Simulation summary

compound; space group; case; method; remark; result; expt.
InAl₂; P3̄m1, #164; under biaxial strain of -3% in the (0001) plane, other dimensions fixed; DFT (PBEsol); -; lowest optical phonon at the zone centre (negative if imaginary) 45.84 cm⁻¹; -
Pt7Pd2; P-31m; -; PET-OMat-S (machine-learned potential); -; lowest optical phonon at the zone centre (negative if imaginary) 62.57 cm⁻¹; -
Co₂Nb₃Ge₄; C2/m, #12; -; PET-OMat-S (machine-learned potential); -; lowest optical phonon at the zone centre (negative if imaginary) 80.57 cm⁻¹; -
C₁₀H₄Cl₄N₂O₂; C2/c, #15; external pressure of 4.5 GPa; rVV10; -; lowest optical phonon at the zone centre (negative if imaginary) 31.70 cm⁻¹; -
MgSc₂SiO₆; R3̄, #148; -; DFT (PBEsol); -; "lowest optical phonon at the zone centre (negative if imaginary) 217.7 cm⁻¹; mean electronic relative permittivity 4.268; long-wavelength refractive index (mean over directions) 2.066; birefringence (extraordinary less ordinary index) -0.090"; -
K4HClBr2; P2/m; -; DFT (PBEsol); -; "lowest optical phonon at the zone centre (negative if imaginary) 45.16 cm⁻¹; mean electronic relative permittivity 2.615; long-wavelength refractive index (mean over directions) 1.617"; -
NaLi₂Rh₃O₆; R3̄, #148; -; DFT (PBEsol); -; "lowest optical phonon at the zone centre (negative if imaginary) -61.89 cm⁻¹; mean electronic relative permittivity 6.985; long-wavelength refractive index (mean over directions) 2.643"; -
Ni₂Mn; P3̄m1, #164; -; MEAM (force field); "not the ground state; doubtful"; lowest optical phonon at the zone centre (negative if imaginary) 113.7 cm⁻¹; -
Pd₃Fe₂Co; Cm, #8; -; MACE-MPA-0 (machine-learned potential); -; lowest optical phonon at the zone centre (negative if imaginary) 86.30 cm⁻¹; -
diantimony tetroxide; C2/c, #15; using the BiO₂ cell parameters; DFT (PBEsol); -; "lowest optical phonon at the zone centre (negative if imaginary) 48.90 cm⁻¹; mean electronic relative permittivity 5.796; long-wavelength refractive index (mean over directions) 2.407"; unstrained SbO2 (cervantite, Pna21): refractive index 2 (at 589 nm, single value listed)
Cu2HgSiS2Se2; Fmm2; -; DFT (PBEsol); -; lowest optical phonon at the zone centre (negative if imaginary) 32.61 cm⁻¹; -
gadolinium dicarbide; C2/m, #12; -; PET-OMat-S (machine-learned potential); -; lowest optical phonon at the zone centre (negative if imaginary) 94.16 cm⁻¹; -
ZrCo7; P-6m2; -; DFT (r2SCAN); -; lowest optical phonon at the zone centre (negative if imaginary) -210.9 cm⁻¹; -
C₄H₁₅B₁₁Br₆Ge; P1̄, #2; -; rVV10; -; lowest optical phonon at the zone centre (negative if imaginary) 22.77 cm⁻¹; -
GeC; P3m1; at 5 GPa; DFT (PBEsol); -; lowest optical phonon at the zone centre (negative if imaginary) 101.5 cm⁻¹; -
silicon; C2/m, #12; -; DFT (LDA); -; lowest optical phonon at the zone centre (negative if imaginary) 77.76 cm⁻¹; -